| Formula | Case | Functional | Remark | Smallest-magnitude ¹¹B A-tensor principal component [MHz] | Principal ¹¹B hyperfine coupling constant with the second-largest absolute value [MHz] | Largest-magnitude principal value of the ¹¹B hyperfine tensor [MHz] | Core contribution to A_iso(¹¹B) [MHz] |
|---|---|---|---|---|---|---|---|
| h-boron nitride | (O_N + C_N) complex, at the measured lattice, charge +1, spin 1/2, about Cs symmetry, nucleus: B with 1 N at 1.40 Å, 1 C at 1.49 Å and 1 O at 1.49 Å, 1.49 Å from the atom with the most spin | HSE06 | in a test radical the isotropic part was over 25% off the all-electron value | -15.8 | -20.8 | -27.3 | -3.18 |